DFT results

compound; space group; method; remark; net magnetization [μB/atom]
HgFe2Se4; Fd-3m, #227; r2SCAN+rVV10; -; 0.00
CsNb3S6; P-62m, #189; r2SCAN+rVV10; -; 0.07
aluminum tantalate; F-43m, #216; r2SCAN; -; 0.00
MgBe3V8O24; P1; r2SCAN; -; 0.00
LiBi3O6; R-3, #148; r2SCAN+D4; -; 0.00
LiBaPb2MgF9; I4mm, #107; HSE06; -; 0.00
TiCCl4F4; P-1, #2; r2SCAN; -; 0.00
μ-Nb7Co6; -; PBE; -; 0.00
TlLu2AgSe4; R-3m, #166; r2SCAN+rVV10; -; 0.00
Li2SiTeO6; C2, #5; r2SCAN+rVV10; -; 0.00
FrTlY2Te4; P2/m, #10; r2SCAN+rVV10; -; 0.00
Hf6NiAl2; P-62m, #189; r2SCAN; -; 0.00
PrThAsSe; R3m; r2SCAN+rVV10; 4f moments left out; 0.00
LiAlS2; Pna21; r2SCAN+rVV10; -; 0.00
MnPtBeGa; I-4m2; r2SCAN; -; 0.00
FeNi4Al3; Im-3m, #229; r2SCAN; -; 0.00